DFT (PBEsol) gives Bi$_2$NbTa in Pmm2 (biaxially strained by +2% in the (010) plane) (remark: doubtful: it relaxed to a cell whose proportions differ from the given one's by over 8%) a V/N of 22.6 Å³/atom.
DFT (r2SCAN) gives Ga$_3$PAs$_2$ in I-4m2 a V/N of 21.9 Å³/atom.
DFT (PBEsol) gives W$_4$TiTa$_3$ in Cmmm a V/N of 16.3 Å³/atom.
r2SCAN+SOC predicts that Zn$_2$Pd$_2$La$_4$BC in I4/mmm has a V/N of 23.3 Å³/atom.
PET-OMat-S (machine-learned potential) gives PdLa$_3$Ba in Pm-3m a V/N of 41.0 Å³/atom.
DFT (PBEsol) predicts that AuPt$_6$Sb in Fm-3m has a V/N of 15.9 Å³/atom.
HSE12 predicts that Au$_3$RhV$_4$ in I4/mmm (remark: doubtful: a missing or small moment may come from starting with too little spin, or none) has a V/N of 14.5 Å³/atom.
DFT (PBEsol) gives IrTi$_5$ in Cmmm a V/N of 15.7 Å³/atom.